Computed values

## Al2GaN3 (space group No. 36), -2.4% biaxial strain in the (001) plane
MACE-MPA-0 (machine-learned potential) results
V/N: 11 Å³ per atom

## L11 CuPt (space group No. 166), -0.5% biaxial strain in the (0001) plane
PET-OMAD-S (machine-learned potential) results
V/N: 13 Å³ per atom

## Pd2SeTe (space group P-6m2), +2% biaxial strain in the (11-20) plane
DFT-PBE results
V/N: 21 Å³ per atom

## HgCdAsBr (space group No. 160)
PET-OMAD-S (machine-learned potential) results
V/N: 31 Å³ per atom

## Sn4CdS5 (space group No. 139), +1.5% biaxial strain in the (001) plane
MACE-MPA-0 (machine-learned potential) results
V/N: 26 Å³ per atom

## Al2In5P2As5 (space group No. 160), +1% uniaxial strain along [0001]
DFT-PBEsol results
V/N: 26 Å³ per atom

## MgB2I8 (space group No. 164)
PBE+D3(BJ) results
V/N: 39 Å³ per atom

## Al4PAs2Sb (space group Pm), -1.5% biaxial strain in the (010) plane
PET-OMAD-S (machine-learned potential) results
V/N: 23 Å³ per atom